Crystal	Symmetry	Case	Method	Remark	Result	experiment
RhIn2 intermetallic	Fm-3m, #225	(1 1 1) facet, 3.6 Å film	r²SCAN+SOC	-	surface energy 0.92 J/m2	-
sodium tantalate (NaTaO3)	R3c, #161	-	GW (G₀W₀@r²SCAN)	-	calculated band gap 4.53 eV	NaTaO3 (orthorhombic, Pnma): band gap 4.1 eV (direct)
Cu3Au-type SnPt3	-	Pd_Sn, 1 in 8	r²SCAN	-	lattice constant a 4.013 Å; mean distance from the doped site to its 12 nearest neighbours 2.831 Å; change in volume per atom -0.905 %	-
Ba3LaAg4 intermetallic	P4/mmm, #123	-	r²SCAN	-	lattice constant a 3.999 Å; lattice constant c 16.17 Å	-
Sc3PtZn3Si2	P-62m	(10-10) surface, 11.3 Å film	HSE	-	calculated band gap 0.00 eV	-
zincblende beryllium telluride	-	Rh_Be, 1 in 27	DD-r²SCANH	doubtful	calculated widest gap near the Fermi level 1.256 eV	undoped BeTe (F-43m): band gap 2.8 eV
Bi3O4I	P4/mmm, #123	-	HSE	-	volume 19.1 Å³/atom	-
ScMn2C2 (scandium manganese carbide)	Fddd, #70	-	HSE12s	-	calculated band gap 0.00 eV	-
Sc2InF7 (scandium indium fluoride)	Cmmm, #65	-	HSE	-	onset of strong absorption (10 per μm) 5.729 eV; reflectance at 589 nm 6.218 %; refractive index at 589 nm 1.664; extinction coefficient at 589 nm 0.000; refractive index at 193 nm 2.100; extinction coefficient at 193 nm 0.602	-
Ba3Zn4Ga2 intermetallic	C2/m, #12	neutral v_Zn (next to 2 Ga and 1 Zn), 27-atom cell, from the pure elements	r²SCAN+SOC	doubtful: it includes the strain energy of another functional's geometry	formation energy 0.76 eV	-
MoPt	Pmma	-	TPSS	-	calculated band gap 0.00 eV	-
TaNbCo2Cu2 intermetallic	Cm, #8	-	HSE	-	density of states within about 0.4 eV of the Fermi level 0.842 states/eV per atom	-
wurtzite GaP	P63mc	Nb substituting for Ga, 1 in 18	r²SCAN	-	substitution energy 1.53 eV	-
MgCu6O8	Fm-3m	neutral Cu vacancy, 30-atom cell	r²SCAN	-	density of states within about 0.4 eV of the Fermi level 0.409 states/eV per atom	-
Cd5Se4Te(1 0 0) surface	I-4, #82	9.7 Å film	DFT-LDA	-	electron affinity 4.84 eV	-
Si6CSn5	C2, #5	-	r²SCAN	-	mean distance from Sn to its 4 nearest neighbours 2.603 Å	-
manganese aluminum (MnAl)	Pm-3m, #221	Rh_Al, 1 in 16	r²SCAN	-	density of states within about 0.4 eV of the Fermi level 0.513 states/eV per atom; spin polarisation near the Fermi level -34.08 %; largest spin moment on one atom 3.545 μB	-
Zn2Cd3SeTe4(11-20) surface	R3m, #160	8.8 Å film	HSE	-	calculated smallest direct gap 2.256 eV	-
SrLa2Ag intermetallic	P4mm, #99	-	GGA-PBEsol	-	density of states within about 0.4 eV of the Fermi level 1.169 states/eV per atom	-
thortveitite-type indium disilicate	-	Ga_Si, 1 in 8	MGGAC	-	calculated widest gap near the Fermi level 2.947 eV; calculated gap between filled and empty levels 0.818 eV	-
TaZn2Al5 intermetallic	C2/m, #12	Hf_Ta, 1 in 4	TM	-	density of states within about 0.4 eV of the Fermi level 0.365 states/eV per atom	-
Fe2PtNi intermetallic	R-3m, #166	(11-20) facet, 3.9 Å film	PBEsol+DMFT	-	calculated band gap 0.00 eV	-
MnK2Cl4Br2(1 0 1) surface	I4/mmm, #139	11.3 Å film	r²SCAN+rVV10	-	ionization potential 6.72 eV	-
Tl4ZrTe4 (thallium zirconium telluride)	C2/m, #12	-	M06-SX	-	calculated widest gap near the Fermi level 1.145 eV; calculated gap between filled and empty levels 1.145 eV	-
K2AgAuS2	C2/m	-	r²SCAN	-	electron effective mass 0.42 m_e	-
CsCo2P2 (cesium cobalt phosphide)	I4/mmm, #139	(1 0 0) facet, 3.6 Å film	MGGAC	-	work function 4.09 eV	-
Rb4ZnP2 (rubidium zinc phosphide)	R-3m, #166	-	PET-MAD-S 1.6 (machine-learned potential)	-	formation energy -0.50 eV/atom	-
La3Pd5Si	C2/m	Ag substituting for Pd (12-fold site), 1 in 20	GGA-PBEsol	-	density of states within about 0.4 eV of the Fermi level 0.524 states/eV per atom	-
HfVO4 (hafnium vanadium oxide)	P2/c, #13	(0 1 0) facet, 15.3 Å film	r²SCAN	-	electron affinity 5.51 eV	-
Mg15Si	P-6m2	neutral N interstitial, 48-atom cell	GGA-PBEsol	-	density of states within about 0.4 eV of the Fermi level 0.396 states/eV per atom	-
Hf3Pd3Zn2 intermetallic	P6_3/mcm, #193	Ni_Zn, 1 in 8	GGA-PBEsol	doubtful: the average over energy may be far from the value at the Fermi level itself, and can even change the other way	density of states within about 0.4 eV of the Fermi level 0.683 states/eV per atom	-
Cr3Ge (chromium germanide)	Pm-3n, #223	Pt_Ge, 1 in 8	PET-MAD-S 1.6 (machine-learned potential)	-	substitution energy 0.09 eV	-